Calculated properties

We ran DFT-r2SCAN on an O atom (bonded to 3 In and 1 Ga; 3.06 Å from the defect) at an O vacancy (charge +2; the missing O was bonded to 2 In and 1 Zn; nearest metals In at 2.2 Å, Zn at 2.5 Å, Ga at 2.9 Å, In at 3.4 Å and Zn at 3.5 Å) in amorphous InGaZnO4 (cooled at 3 K/ps) (remark: not checked against measurements; a learned potential made the glass; without the cell's charged background, about 0.2 eV higher per unit of positive charge; with the core hole its sign may differ) and found that its O 1s binding energy shift in the initial-state approximation, relative to the O mean in the pristine film is 0.53 eV and its initial-state contribution to the O 1s binding energy shift, referenced to the same atom with no defect present is 0.28 eV.
When an O atom (bonded to 1 In and 3 Zn; 2.57 Å from the defect) at interstitial H (charge +1; as a hydroxyl; nearest metals Zn at 2.5 Å, Zn at 2.5 Å, Zn at 2.6 Å, Zn at 2.6 Å and Zn at 2.6 Å) in amorphous In-Zn mixed oxide with a molar In-to-Zn ratio of 1:3 is calculated with DFT-r2SCAN (remark: not checked against measurements; a learned potential made the glass; includes a lasting rearrangement of the glass; without the cell's charged background, about 0.2 eV higher per unit of positive charge; with the core hole its sign may differ), the O 1s binding energy shift in the initial-state approximation, relative to the O mean in the pristine film is 0.05 eV and the initial-state contribution to the O 1s binding energy shift, referenced to the same atom with no defect present is 0.25 eV.